First-principles data

Calculations on MgCl4 [R-3m] with r2SCAN+rVV10 yield a magnetic moment per atom of 0.00 μB per atom. Calculations on Ga2BiS4 [P4/nnc] with DD-RSH-CAM with spin-orbit coupling yield a computed band-gap energy of 2.81 eV. With r2SCAN, we obtain for HfIrGa [P-62m] an atomic volume of 16.6 Å³ per atom. Calculations on the (101) facet of BiAg2O3 [Pnn2] with r2SCAN+rVV10 yield a surface energy of 0.78 J/m^2.